[PBEsol] Si5C3, 2D sheet: E_vac − E_CBM = 3.60 eV
[r²SCAN+D3(BJ)] In2AlGaSe2Te2 (Pm, #6), 2D sheet, 2L (remark: doubtful): E_vac − E_CBM = 4.84 eV
[PBE+D3] ordered Ge0.75Si0.25 (R3m, #160), (11-20) face, H-terminated 5.9 Å slab: E_vac − E_CBM = 2.94 eV
[vdW-DF-cx] Sc2S3 (C2/m), (010) surface, 5.5 Å film: E_vac − E_CBM = 3.66 eV
[LDA] MnZnS2 (P3m1), (11-20) surface, 7.7 Å film (remark: not the ground state): E_vac − E_CBM = 4.27 eV
[LDA] ZrSiN2F2, (010)-cut slab, thickness: approx. 7 Å, indexing: ordered cell, substitution: H for outermost F: E_vac − E_CBM = 3.25 eV
[SCAN] Cd2ZnS2Se (Imm2, #44), (0 1 0) face, slab thickness = 6.1 Å: E_vac − E_CBM = 3.71 eV
[PBE+D3(BJ)] ordered Ga0.75Al0.25As (Cm, #8), (0 1 0) face, slab thickness = 4.1 Å: E_vac − E_CBM = 3.43 eV
[r2SCAN] Sn2Si3C4Ge (P3m1, #156), (11-20) face, slab thickness = 6.9 Å: E_vac − E_CBM = 4.44 eV
[LDA] monoclinic hafnia (P21/c, #14), (0 1 0) face, slab thickness = 5.1 Å: E_vac − E_CBM = 2.15 eV [experimental value: HfO2 (phase not stated): electron affinity 2.7 eV]
[PBEsol] Hg2P3Cl (C2/c, #15), (0 0 1) face, slab thickness = 11.2 Å: E_vac − E_CBM = 4.81 eV
[r2SCAN] aluminum oxide (Pbcn, #60), (1 0 0) face, slab thickness = 3.5 Å: E_vac − E_CBM = 2.77 eV [experimental value: Al2O3 (phase not stated): electron affinity 1.35 eV]
[r2SCAN] LaOBiSe2, 2D sheet: E_vac − E_CBM = 4.35 eV
[PBEsol] tantala (Pmmn, #59), (0 1 0) face, slab thickness = 19.5 Å: E_vac − E_CBM = 4.63 eV [experimental value: Ta2O5 (phase not stated): electron affinity 3.3 eV]
[LDA] Hf4TiSe10 (C2/m), sheet, 1 layer: E_vac − E_CBM = 5.55 eV
[PBE] ordered CdSe0.5Te0.5 (P3m1, #156), (11-20) face, slab thickness = 4.5 Å: E_vac − E_CBM = 3.56 eV